DFT-PBEsol run on Sn2GeSi3N8 [Pm, monoclinic] finished: ΔH_mix relative to Sn3Si3N8 (Pm) and Ge3Si3N8 (Pm) = 16.93 meV atom⁻¹